Computed values

rev-vdW-DF2 gives SiH4 adsorbed on Si-terminated tetragonal MoSi2(112) precovered with 3.6 (Cp) per nm² (slab cell with a surface area of 1.65 nm²) (remark: this method missed its lab check on clean surfaces; the search may have missed a lower arrangement of the layer; the clean surface's cell may differ in width) a change in adsorption energy from the clean surface (positive if weaker) of 0.01 eV.

r²SCAN+rVV10 gives the band of the Mo-F stretch of F bonded to Mo (one mode per cell) at the reacting site after the step O-H* + (O)2MoF4* → (O)3MoF3* + HF (earlier: MoF6 binds at O-H and loses F as HF, then the grafted group loses F as HF to another O-H) on hydroxyl-covered (0001) face of alpha-Al2O3 with 15.3 bridged OH groups/nm² (1.4 nm² per periodic cell) (remark: the product may have lower forms) a mean length of the stretching bonds of 1.875 Å and a Cartesian force constant between the bond's two atoms (along the bond) of 20.3 eV/Å².

LAK on r²SCAN geometries predicts that an In atom (bonded to 6 O; 3.44 Å from the defect) at an O vacancy holding one H (charge +1; as H on metal; the missing O was bonded to 1 In and 2 Ga; nearest metals Ga at 1.9 Å, Ga at 2.2 Å, In at 2.8 Å, In at 3.4 Å and In at 3.5 Å) in amorphous 3:1:1 indium-gallium-zinc oxide (remark: such values missed their lab check, which had only other elements; a learned potential made the glass) has a quadrupole coupling C_Q of ¹¹⁵In of -294 MHz.

rev-vdW-DF2 gives CH3CHI on Ru(0001) with 1.3 dmpd nm⁻² preadsorbed (1.59 nm² cell, dmpd: 2,4-dimethylpentadienyl) a shortest bond from adsorbate C to surface Ru of 2.09 Å, a shortest bond from adsorbate I to surface Ru of 2.71 Å, a longest C-H bond length within the adsorbate of 1.11 Å, a C-C bond length within the adsorbate of 1.51 Å and a C-I bond length within the adsorbate of 2.29 Å.

rev-vdW-DF2 predicts that gaseous Dy(C5H5)2Cl in the saturated vapor over solid Dy(C5H5)2Cl (chain structure, space group P212121, 4 formula units per primitive cell) (remark: this method missed its lab check on differences between like compounds; melting and decomposition are ignored; this method overstates metal-organics' vapor pressures, on average over tenfold; a very soft mode may overstate the entropy and pressure; this functional's sublimation energies depend on the pseudopotentials) has a mole fraction (at the temperature where the vapor pressure is 1 Torr) of 0.00011.

PBEsol on HSE06 geometries gives a pair made of oxygen at the nitrogen position and scandium at the aluminum position in aluminium nitride (AlN) (charge 0, spin 1/2, about C1 symmetry, nucleus: N with 4 Al at 1.87 to 1.90 Å, 3.6 Å from the atom with the most spin) an isotropic ¹⁴N hyperfine coupling a of 30.1 MHz, an axial ¹⁴N hyperfine coupling b (A∥ = a + 2b) of 1.42 MHz, a quadrupole coupling eQVzz/h of ¹⁴N of -0.24 MHz and a net spin on the atom (in its Voronoi cell) of 0.049 electrons.

HSE06 ΔSCF on r²SCAN+rVV10 geometries gives a C atom (bonded to H and 2 C) of intact adsorbed pyrrole on bare anatase TiO2(101) (coverage 0.86 per nm²) a core-level C 1s binding energy (from the vacuum level of the adsorbate-free surface, calibrated to one measured line) of 289.55 eV.

GGA-PBEsol gives the band of the twist of SiH2 bonded to I and N (mixed with the bend of NH bonded to two Si; one mode per cell) at the reacting site after the step N-H* + SiH2I2 → N-SiH2I* + HI on β-Si3N4(0001) with 6.0 NH2/nm² and 6.0 NH/nm² (1.5 nm² per periodic cell) (remark: not checked against measurements; the product may have lower forms) an infrared intensity (per cell, field normal to the surface) of 58 km/mol.

r²SCAN with HSE06 band edges gives interstitial molybdenum in ordered In0.5Al0.5P in P-4m2, No. 115 (under the most favourable growth conditions for the dopant, Δμ_Mo = -0.66 eV relative to the elemental phase) (remark: a lower state may be missing; an unsure finite-size correction; not checked against measurements) a formation energy with Fermi level at valence band top (charge +3) of 2.25 eV.

harmonic transition-state theory on rev-vdW-DF2 predicts that the reaction Hf(NH3)Br* → HfBr* + NH3* on Hf/N-terminated HfN(100) (remark: this method missed its lab check on barriers) has a log10 of the forward rate constant in s⁻¹ (200 °C) of 4.2, a log10 of the forward rate constant in s⁻¹ (300 °C) of 5.7, a log10 of the forward rate constant in s⁻¹ (400 °C) of 6.7 and a log10 of the backward rate constant in s⁻¹ (300 °C, per site at unit coverages) of 6.8.

r²SCAN predicts that Be on In's site next to Sn on In's site in zinc-blende InP in F-43m (charge 0, Cs symmetry, local vibrational mode: the 2nd highest of 6) has a harmonic wavenumber of 449 cm-1 and a harmonic wavenumber (64-site cell, one k-point) of 444 cm-1.

HSE06 ΔSCF on r²SCAN+rVV10 geometries gives an F atom (bonded to La of the surface; accepting 2 H bonds from O) of reacted ClF3 (split into ClF2 (on La) and F (on La)) on hydroxylated h-La2O3(0001) with 10.0 OH nm⁻² (surface coverage 0.83 nm⁻²) (remark: its lab check passed, but had no case like this; one of several forms of this termination; the surface is metastable, as it has a lower form; other products may be lower; a little less sure, as it converged slowly) a core-level F 1s binding energy (from the vacuum level of the adsorbate-free surface, calibrated to one measured line) of 687.15 eV.

HSE gives iridium at the gallium position in ordered Ga0.75Al0.25P in P-43m, No. 215 (ordered alloy, chemical potentials referenced to the elemental phases) (remark: a hybrid suits this metal reservoir poorly; not checked against measurements) a formation energy with Fermi level at valence band top (charge +2) of 1.09 eV, a formation energy with Fermi level at valence band top (charge -1) of 3.28 eV and a formation energy with Fermi level at valence band top (charge -2) of 5.39 eV.

transition-state theory with Eckart tunneling on PW6B95-D3(BJ)//ωB97X-D3(BJ) gives the gas-phase protolysis SiHCl2CH3 + HCl → SiHCl3 + CH4 (remark: the same calculation in ωB97M-V missed its lab check on rates) a log10 of the rate constant in cm³ molecule⁻¹ s⁻¹ (100 °C, high-pressure limit) of -38.6, a log10 of the rate constant in cm³ molecule⁻¹ s⁻¹ (200 °C, high-pressure limit) of -33.2, a log10 of the rate constant in cm³ molecule⁻¹ s⁻¹ (300 °C, high-pressure limit) of -29.7 and a log10 of the rate constant in cm³ molecule⁻¹ s⁻¹ (400 °C, high-pressure limit) of -27.3.

r²SCAN predicts that a freestanding [100]-oriented nanowire, 0.62 nm in diameter, of zirconium trialuminide (Al3Zr) in I4/mmm, No. 139 (D0₂₃ structure, repeat unit Al5Zr2 (7 atoms)) (remark: this method missed its lab check on elements' work functions; magnetic here, unlike the bulk, perhaps spuriously) has a work function of 3.98 eV.

r²SCAN gives the 19 O atoms (those within 4 Å of the defect) at an O vacancy with one H 4.0 Å away (charge -1; as H on metal; the missing O was bonded to 2 In and 1 Ga; the metals nearest to the vacant site are Zn at 1.7 Å, In at 2.0 Å, In at 2.5 Å, Zn at 3.0 Å and Ga at 3.5 Å) in amorphous InGaZnO4 (cooled at 270 K/ps) (remark: not checked against measurements; a learned potential made the glass; it may ionize in a larger cell; metals trap two of the electrons, and in HSE06 such forms are almost never as stable as charge +1; without the cell's charged background, about 0.2 eV higher per unit of positive charge) a mean initial-state O 1s binding-energy shift (relative to the same atoms without the defect) of -0.14 eV.

RPBE//rev-vdW-DF2 predicts that the ALD surface step H2O* + F* → HF* + OH* on Mo(321) with 10.8 nm⁻² of preadsorbed F (slab cell with a surface area of 1.11 nm²) (remark: not checked against measurements) has a reaction energy (each species adsorbed separately) of -0.13 eV.

ωB97M-V/C-PCM//B3LYP-D4 predicts that aqueous acid attack by H3O⁺ on cluster-modeled SiGe (GeH2(OH)-SiH3) with hydrolytic Ge-Si bond rupture (reactants plus 3 explicit H2O, etchant conc. 1 M, direct non-adduct route) (remark: this method missed its lab check; probably too high, as the hydronium must stay beside the bond) has a Gibbs energy of the reactant complex relative to the separated reactants (25 °C) of 19.4 kJ/mol, a Gibbs energy of the transition state relative to the separated reactants (Ge-O forms, Ge-Si breaks and 4 H transfers, 25 °C) of 213.0 kJ/mol and a Gibbs energy of the product complex relative to the separated reactants (25 °C) of 12.7 kJ/mol.

RPBE at r²SCAN's lattice gives a pair made of hafnium at the germanium position and interstitial hydrogen in alpha-quartz germanium oxide in P3_121, No. 152 (charge +1, C1 symmetry, local vibrational mode: the 3rd highest of 3, mostly of atoms other than the defect's H, in a phonon gap) (remark: its lab check passed, but had no case like this; may lie within the host's longitudinal optical band) a harmonic wavenumber of 612 cm-1.

r²SCAN+rVV10 predicts that a neutral Si atom on Ga's site in clean GaP(001)-2×4 with mixed dimers (2.36 nm² cell) (remark: the reference's carrier lies at the surface, so it depends on that one's depth) has a Bader charge of the Si atom (in the top atomic layer) of 0.39 e, a Bader charge of the Si atom (in the second atomic layer (a fourfold site next to one cation)) of 1.34 e, a Bader charge of the Si atom (in the second atomic layer (a fourfold site next to two cations)) of 0.72 e, a Bader charge of the Si atom (in the second atomic layer (a threefold site next to one cation)) of 0.80 e, a Bader charge of the Si atom (in the fourth atomic layer) of 2.12 e and a Bader charge of the Si atom (in the sixth atomic layer) of 2.06 e.

HISS predicts that a P vacancy with added H near the interface of Al2O3 on In-terminated InP(001) (2.0 Å into the InP from interface 1, the upper cation-terminated (001) face of InP against Al2O3) (remark: one site in one model; the passivant doesn't stay bonded at the defect; includes a wider rearrangement of the stack; its depth differs with its charge; not checked against measurements) has a binding energy (positive if bound) relative to a free H atom (charge +2 before and after) of 3.28 eV and a binding energy (positive if bound) relative to a free H atom (Fermi level at the VBM of InP) of 2.55 eV.

PBEsol ΔSCF on HSE06 geometries predicts that an Al atom (bonded to 3 N at 1.85 to 1.89 Å; 2.0 Å from the defect's centre; 5.8 Å into the Al0.25Ga0.75N from the interface at the metal face (0001) of Al0.25Ga0.75N) at an N vacancy (charge +1; 5.8 Å into the Al0.25Ga0.75N from the interface at the N face (000-1) of Al0.25Ga0.75N) in a stack of Si3N4 on polar-face Al0.25Ga0.75N (remark: atoms' shifts narrowly missed their lab check; one small model of the interface; the frozen core made Al's shifts 12% off in test molecules) has a core-level Al 2p binding-energy shift (relative to the mean line inside the Al0.25Ga0.75N without the defect) of 0.56 eV, an initial-state part of the Al 2p shift (relative to the mean line inside the Al0.25Ga0.75N without the defect) of 0.94 eV and a final-state (screening) part of the Al 2p shift (relative to the mean line inside the Al0.25Ga0.75N without the defect) of -0.38 eV.

r²SCAN+rVV10 predicts that Ca/Ta co-substituted Pca2₁ HfO2 (Ca on 6.25% of cation sites, Ta on 12.5% of cation sites) (fully relaxed, one Hf26Ta4Ca2O64 SQS, uniform shift-across (SA) switching path through Pbcm, O passing through the cation planes) (remark: this method missed its lab check; real films switch at far lower fields) has an intrinsic coercive field from the path's steepest slope (forward) of 18.5 MV/cm and an intrinsic coercive field from the path's steepest slope (backward) of 21.1 MV/cm.

transition-state theory on PBEsol with r²SCAN+rVV10's prefactor predicts that a single Pd adatom at a square-microfacet (A-type) step on the Au(111) surface (remark: the same calculation in r2SCAN+rVV10 missed its lab check on barriers; the prefactor is assumed, and may be tenfold off) has a rate per path of descending the step by exchange (25 °C) of 2.7e+08 s⁻¹, a rate per path of descending the step by exchange (100 °C) of 1.5e+09 s⁻¹, a rate per path of descending the step by exchange (250 °C) of 1.1e+10 s⁻¹ and a rate per path of descending the step by exchange (400 °C) of 3.2e+10 s⁻¹.